Formula & Symmetry & Functional & Result \\
\hline
rhombohedral Fr$_{2}$LiPd$_{3}$F$_{12}$ & R$\bar{3}$m, #166 & DFT-HSE06 & max. abs. magnetic moment per Pd atom (within atomic spheres) 0.62 μ_B; max. abs. magnetic moment per F atom (within atomic spheres) 0.11 μ_B \\
triclinic Li$_{6}$Fe$_{2}$O$_{7}$ & P$\bar{1}$, #2 & DFT-HSE06 & max. abs. magnetic moment per Fe atom (within atomic spheres) 3.17 μ_B \\
monoclinic CaNbSi$_{2}$O$_{7}$ & C2, #5 & DFT-HSE06 & max. abs. magnetic moment per Nb atom (within atomic spheres) 0.48 μ_B \\
triclinic Na$_{2}$Li$_{2}$MoO$_{4}$ & P$\bar{1}$, #2 & DFT-HSE06 & max. abs. magnetic moment per Mo atom (within atomic spheres) 1.07 μ_B \\
KLuCoO3 & Cmcm & DFT-HSE06 & max. abs. magnetic moment per Co atom (within atomic spheres) 2.39 μ_B \\
monoclinic SrLaMnRuO$_{6}$ & Pc, #7 & DFT-HSE06 & max. abs. magnetic moment per Mn atom (within atomic spheres) 4.06 μ_B; max. abs. magnetic moment per Ru atom (within atomic spheres) 1.52 μ_B \\
V2O4F & Cc & DFT-HSE06 & max. abs. magnetic moment per V atom (within atomic spheres) 0.71 μ_B; max. abs. magnetic moment per O atom (within atomic spheres) 0.11 μ_B \\
Na3TiF8 & Cmcm & DFT-HSE06 & max. abs. magnetic moment per F atom (within atomic spheres) 0.48 μ_B \\
monoclinic BiCu(PO$_{4}$)$_{2}$ & P2$_{1}$/m, #11 & DFT-HSE06 & max. abs. magnetic moment per Cu atom (within atomic spheres) 0.78 μ_B; max. abs. magnetic moment per O atom (within atomic spheres) 0.12 μ_B \\
triclinic C$_{12}$H$_{16}$F$_{6}$N$_{2}$O$_{4}$V$_{2}$ & P$\bar{1}$, #2 & DFT-HSE06 & max. abs. magnetic moment per V atom (within atomic spheres) 0.73 μ_B; max. abs. magnetic moment per O atom (within atomic spheres) 0.12 μ_B \\
monoclinic SrMnF$_{5}$ & C2/c, #15 & DFT-HSE06 & max. abs. magnetic moment per Mn atom (within atomic spheres) 3.26 μ_B \\
monoclinic LaV(PO$_{4}$)$_{2}$ & C2, #5 & DFT-HSE06 & max. abs. magnetic moment per V atom (within atomic spheres) 1.51 μ_B \\